First-principles data

Crystal, Space group, System, Theory, Remark, A_iso(¹¹⁵In) [MHz], Anisotropic ¹¹⁵In hyperfine interaction constant b (A∥ = a + 2b) [MHz]
bixbyite In2O3, Ia-3, "N on O's site next to Ti on In's site, charge +3, spin 1/2, on the In site with 6 O at a mean 2.19 Å, about C1 symmetry, nucleus: In with 5 O at 2.10 to 2.16 Å, 3.53 Å from the atom with the most spin", DD-PBE0 on HSE06 geometries, the isotropic part lacks core polarization, 4.88, 2.32
InGaZnO4, P2/m, "Mg on the Zn site adjacent to W on the In site, Ga and Zn ordered in rows, charge +1, spin 1, on the In site with 6 O at a mean 2.19 Å, about C1 symmetry, nucleus: In with 6 O at 2.14 to 2.24 Å, 3.34 Å from the atom with the most spin, mean of 2 alike", DD-PBE0 on HSE06 geometries, sensitive to the k-mesh; the isotropic part lacks core polarization, 234, 2.67